formula, symmetry, case, functional, result
Pt5Cu4, I4/mmm, "(110) surface, 11.4 Å film", r2SCAN+D3(BJ)-ATM, surface energy γ 2.13 J/m2
Sc2Zn, I4/mmm, "(100) surface, 6.5 Å film", r2SCAN meta-GGA, surface energy γ 1.44 J/m2
Zn3SeTe2, P63mc, -, HSE06 hybrid DFT, V/N 27.0 Å³/atom
MgNi2Al, Fm-3m, "(110) surface, 8.3 Å film", DFT-LDA, electron work function 4.20 eV